| Crystal | Symmetry | Case | Functional | Remark | Result |
|---|---|---|---|---|---|
| gas-phase dissociative ionization e⁻ + SnCl3(OMe) → SnCl3 + OCH3⁺ (rearranged) + 2 e⁻ | - | - | r2SCAN-D4//ωB97X-D3(BJ) | not checked against measurements | thermodynamic energy threshold E_thr at 0 K 10.22 eV |
| hydroxyl-terminated α-Al2O3(0001) at a bridging OH coverage of 15.3 nm⁻² | - | surface O atom (bonded to H and 2 Al, and to Al of the adsorbate; donating 2 H bonds to O; 0.2 Å above the adsorbate-free surface's top heavy atom) beside reacted AlMe (turned into CH4Al (with H from the slab, on O)), coverage 0.73 per nm² | r2SCAN+rVV10 | other products may be lower | bond length d(O-H) 0.98 Å; shortest O–Al bond length 1.88 Å; distance from O to its farthest bonded Al neighbor 2.13 Å; length of the O-Al bond to the adsorbed species 1.90 Å; H···O length of the shortest donated hydrogen bond 2.10 Å |
| Mo(110) (clean) vs. a-HfO2 (6.7 OH nm⁻²) | - | initial uptake of MoO2Cl2 after the inhibitor pyridine (100 Pa; a full layer wherever it stays), precursor at 10 Pa | transition-state theory on optB88-vdW//r2SCAN+rVV10 (no better than guessing on published processes) | r2SCAN+rVV10 missed its lab check on sticking probabilities; first steps on ideal surfaces, not a film's selectivity; one patch of a glass that a learned potential made; this approach missed its lab check on selectivity; uptake on Mo(110) is rough | log10 of the uptake rate ratio of Mo(110) to HfO2 at 250 °C -3.1; log10 of the uptake rate ratio of Mo(110) to HfO2 at 400 °C -3.5; log10 of the uptake rate ratio of Mo(110) to HfO2 at 550 °C -3.6 |
| single SnS2 sheet placed on a single polar sheet of CuInP2Se6 | - | √3×√3 on 1×1 cells, rotated by 30°, the polar layer strained to fit, as the polar layer's dipole switches from away from SnS2 to toward it | HSE06-D3(BJ) on r2SCAN+rVV10 geometries | not checked against measurements; probably too large, from the D3 term | energy change ΔE -2.07 meV/Å^2 |
| amorphous InGaZnO_x (In/Ga/Zn molar ratio 5/1/6) | - | 12 O atoms (those within 4 Å of the defect) at an O vacancy holding one H (charge -1; as H on metal; the missing O was bonded to 1 In, 1 Ga and 2 Zn; nearest metals Zn at 1.9 Å, Ga at 1.9 Å, In at 2.2 Å, Zn at 2.3 Å and Zn at 3.4 Å) | r2SCAN | not checked against measurements; a learned potential made the glass; it may ionize in a larger cell; metals trap two of the electrons, and in HSE06 such forms are almost never as stable as charge +1; without the cell's charged background, about 0.2 eV higher per unit of positive charge | mean O 1s ΔBE (initial state, same atoms, defective minus defect-free) -0.05 eV |
| bare Mo(110) | - | etch step CH3F(g) → CH3 (on 3 Mo) + F (on 3 Mo) (CH3F breaking its C-F bond), 1.12 nm² cell | transition-state theory on rev-vdW-DF2//r2SCAN+rVV10 | not checked against measurements | base-10 logarithm of the forward rate per unoccupied site in s⁻¹, from the gas at 1 Torr, 25 °C -3.3; base-10 logarithm of the forward rate per unoccupied site in s⁻¹, from the gas at 1 Torr, 250 °C -0.8; base-10 logarithm of the forward rate per unoccupied site in s⁻¹, from the gas at 1 Torr, 600 °C 0.8 |
| tetragonal AuTl2 | I4/mcm | r2SCAN structure | r2SCAN+SOC | - | resistivity–mean free path product for transport along a, constant-λ approximation 15.9 ×10⁻¹⁶ Ω m²; ρλ along the c axis at constant λ 22.2 ×10⁻¹⁶ Ω m²; product of bulk resistivity and electron mean free path ρ0λ (constant λ, conductivity averaged over directions) 17.6 ×10⁻¹⁶ Ω m² |
| N_O defect in a-In-Ga-Zn-O with a cation ratio of In:Ga:Zn = 1:1:2 | - | at an O site originally bonded to Zn at 1.92 Å, Zn at 1.95 Å, In at 2.11 Å | r2SCAN | a learned potential made the glass; not checked against measurements, and a related check on crystals missed; one site in one model; includes a lasting rearrangement of the glass | (-1/+1) charge transition level above the VBM 0.98 eV |
| Sn(NMe2)4 adsorbed on bare Si(100), with buckled dimers (p(2×2)) | - | coverage 0.85 per nm², intact | HSE06-D3//r2SCAN+rVV10 | the same calculation in r2SCAN+rVV10 missed its lab check; at best metastable, as a reacted form is lower in r2SCAN+rVV10 | ΔE_ads (negative means binding) -2.14 eV |
| NH3 adsorbed on Si0.5Ge0.5(100), with OH on each dimer's Si and H on its Ge, on alternate sides of the row | - | coverage 0.82 per nm², intact | r2SCAN+rVV10 | one random arrangement of the alloy | smallest H-acceptor separation among surface-donated O-H···N hydrogen bonds 1.67 Å; largest-magnitude change in N-H bond length on adsorption (signed) 0.005 Å |
| AlN:Mg,O (layered hexagonal, planarity enforced, Mg = 2.08% of cations, O = 2.08% of anions) | - | stress-free, one quasi-random Al47MgN47O cell | r2SCAN+rVV10 | not checked against measurements | energy difference from the wurtzite phase, E − E_wurtzite 206.0 meV per formula unit |
| Al–N hydrolysis (cluster: Al(OH)2(H2O)-NHAl(OH)2(H2O), model for: AlN, reagent and solvent: water) | - | 3 further explicit waters, in pure water, hydrolysis | ωB97M-V/SMD//B3LYP-D4 | this method missed its lab check; the metal has fewer neighbors than in many solids, so may react far more easily than its film; the metal may hold too few waters; ωB97M-V's barriers on metals are below measured ones; forms with a further bridge, which can be much lower, were left out | gas-phase ΔEel part of the activation Gibbs energy at 25 °C 49.0 kJ mol⁻¹; continuum solvation contribution to the Gibbs energy of activation at 25 °C 15.2 kJ mol⁻¹; ΔZPVE term in ΔG‡ (25 °C) -6.2 kJ mol⁻¹; thermal enthalpy contribution to ΔG‡ at 25 °C -2.7 kJ mol⁻¹; activation entropy term −TΔS‡ at 25 °C 6.1 kJ mol⁻¹ |
| amorphous ternary oxide containing gallium and zinc in a mole ratio of 1 to 1 | - | H atom (neighbours Ga at 1.56 Å (which has 3 O); nearest O at 2.74 and 2.89 Å) at an O vacancy holding two H (charge +2; as one H on metal and a hydroxyl; the missing O was bonded to 2 Ga and 2 Zn; nearest metals Ga at 1.8 Å, Zn at 2.6 Å, Zn at 2.9 Å, Ga at 3.0 Å and Zn at 3.1 Å) | r2SCAN | such values missed their lab check, which had only other elements; a learned potential made the glass | NQCC C_Q for ²H 0.076 MHz; ηQ 0.04 |
| perovskite SrTiO3 with 4 Sr replaced by Ca in a supercell of 8 formula units | - | one quasi-random cell, (110) film at 0% biaxial strain, space group Pm, pseudocubic axes a ≤ b, single domain at 0 K and fixed strain | LDA | the same calculation in r2SCAN+rVV10 missed its lab check; the perovskite cell's tilts and polarity may come from its cation order; for one orientation of the dopants; the cell is polar, so this may be a frozen ferroelectric's response; omits the quantum motion that keeps real SrTiO3 non-polar | large-signal out-of-plane permittivity over ±1 MV/cm 127; out-of-plane ΔP at 1 MV/cm (stiffer polarity) 9.84 μC cm⁻²; energy stored per unit volume at a through-thickness field of 1 MV/cm of the stiffer polarity 4.03 J/cm³ |
| CrB-type NbB | - | axes c < a < b | PBEsol + Boltzmann transport with electron-phonon scattering | the same calculation in r2SCAN missed its lab check | ρph along the a axis at 295 K 11.4 μΩ·cm; phonon-limited electrical resistivity along b at 295 K 8.03 μΩ·cm; phonon-limited electrical resistivity along c at 295 K 7.52 μΩ·cm; phonon-limited electrical resistivity at 295 K from the direction-averaged conductivity 8.69 μΩ·cm; electron mean free path at 295 K, ρλ/ρph 16.1 nm |
| gas-phase ion-pair formation e⁻ + MnMe2 → MnMe⁺ + CH3⁻ + e⁻ | - | - | PBE0-D3(BJ)//ωB97X-D3(BJ) | not checked against measurements | thermodynamic energy threshold E_thr at 0 K 9.32 eV |
| an isolated pair of neutral C and Cu atoms | - | lowest electronic state found, relative to the separate atoms | scalar-relativistic CCSD(T) | not checked against measurements | pair interaction energy at an interatomic distance of 0.4 Å 704.1 eV; pair interaction energy at an interatomic distance of 0.45 Å 508.8 eV; pair interaction energy at an interatomic distance of 0.5 Å 363.2 eV; pair interaction energy at an interatomic distance of 0.6 Å 187.6 eV; pair interaction energy at an interatomic distance of 0.7 Å 102.0 eV; pair interaction energy at an interatomic distance of 0.8 Å 58.27 eV |
| ZrO2 (Pca2₁) doped with Ti at 6.25% of the cation sublattice | - | stress-free, one quasi-random Zr30Ti2O64 cell | HSE06 | not checked against measurements | Hill bulk modulus, BH 178 GPa; isotropic aggregate shear modulus, (GV + GR)/2 100 GPa |
| (Al, Ta) co-doped rutile TiO2 with 1 Al and 1 Ta on Ti sites in 8 formula units | - | lowest arrangement found, (001) film at -2% biaxial strain, space group Cm, the ideal rutile cell's axes a ≤ b | PBEsol | not checked against measurements; the cell is polar, so this may be a frozen ferroelectric's response; undoped rutile TiO2 comes out much too soft; includes local shifts around the defects | ionic dipole moment per unit volume from formal charges 7.2 μC cm⁻² |
| a free-standing (111) film of 5 cation layers cut from rhombohedral (R3) HfO2 | - | indexed on a 5.1 × 5.1 × 5.1 Å cell, at -1.5% biaxial strain, bare, faces named by its polarization as cut | r2SCAN+rVV10 | not checked against measurements; the film left that phase as it relaxed, and what it became depends on the search | mean d(M–O_3c) at the P⁺ surface 2.19 Å; mean Bader charge qB of μ_3-O at the surface on the positive side of the polarization -1.34 e; mean d(M–O_4c) at the P⁺ surface 2.18 Å; mean Bader charge qB of μ_4-O at the surface on the positive side of the polarization -1.34 e |
| rhombohedral BaTiO3 | R3m | lanthanum incorporated on the titanium sublattice | r2SCAN with HSE06 band edges | a further charge may be stable; this method missed its lab check | maximum stable charge state, q_max 0.00 e; lowest thermodynamically stable charge state -1 e |
| free-standing (100) slab of antipolar orthorhombic (Pbca) Hf0.5Zr0.5O2 with 6 cation layers | - | indexed on a 10.0 × 5.2 × 5.1 Å cell, Hf and Zr in alternate planes, 2×1 cell, bare | one-shot HSE06 on r2SCAN+rVV10 orbitals and geometries | not checked against measurements; the k-mesh can miss a band edge | VBM depth below the mean vacuum level of the two faces 8.84 eV; EA (average of both surfaces) 3.45 eV; theoretical energy gap (counting any surface states) 5.39 eV |
| adsorbate-free W(110) | - | O atom (in CO; bonded to C) of reacted tricarbonyl(2,3-dimethylbutadiene)ruthenium (split into C8H10O2Ru (on W) and CO (on W)), coverage 0.88 per nm² | r2SCAN ΔSCF on r2SCAN+rVV10 geometries | not checked against measurements; other products may be lower | O 1s binding energy plus the adsorbate-free surface's work function, minus the 1s binding energy of O bonded to C in gas-phase Ru(dmbd)(CO)3 -3.20 eV; initial-state part of the O 1s shift (relative to O bonded to C in gaseous Ru(dmbd)(CO)3, after adding the adsorbate-free surface's work function) -0.10 eV; final-state (screening) part of the O 1s shift (relative to O bonded to C in gaseous Ru(dmbd)(CO)3, after adding the adsorbate-free surface's work function) -3.10 eV |
| S-adsorbed Al(111) (θ = 7.3 S/nm², initially adsorbate-free surface) | - | removal of one surface atom as Al(g), 0.83 nm² cell | RPBE//r2SCAN+rVV10 | not checked against measurements; a rebuilt layer, which a real surface needn't reach; an upper bound | energy required for removal at the least strongly held site found, any ligands being taken from the surface 3.30 eV |